{"compound": "orthorhombic BaSi₆N₈", "space_group": "Imm2", "method": "r2SCAN", "remark": "signs depend on the cell's orientation", "purely electronic Pockels coefficient r33 [pm/V]": 0.99, "purely electronic Pockels coefficient r23 [pm/V]": -0.16, "purely electronic Pockels coefficient r42 [pm/V]": -0.15, "purely electronic Pockels coefficient r51 [pm/V]": -0.14, "purely electronic Pockels coefficient r13 [pm/V]": -0.14}
{"compound": "tetragonal K₂PbP₄O₁₂", "space_group": "I-4", "method": "r2SCAN", "remark": "signs depend on the cell's orientation", "purely electronic Pockels coefficient r13 [pm/V]": 0.03, "purely electronic Pockels coefficient r63 [pm/V]": 0.13, "purely electronic Pockels coefficient r41 [pm/V]": 0.13, "purely electronic Pockels coefficient r51 [pm/V]": 0.03}
{"compound": "orthorhombic YGaS₃", "space_group": "Ama2", "method": "r2SCAN and r2SCAN+rVV10", "remark": "signs depend on the cell's orientation", "purely electronic Pockels coefficient r33 [pm/V]": 1.53, "purely electronic Pockels coefficient r23 [pm/V]": -0.39, "purely electronic Pockels coefficient r13 [pm/V]": -1.46, "purely electronic Pockels coefficient r51 [pm/V]": -1.47, "purely electronic Pockels coefficient r42 [pm/V]": -0.30}
{"compound": "tetragonal La₂Mo₃O₁₂", "space_group": "P-42₁m", "method": "r2SCAN", "remark": "signs depend on the cell's orientation", "purely electronic Pockels coefficient r63 [pm/V]": -0.79, "purely electronic Pockels coefficient r41 [pm/V]": -0.75}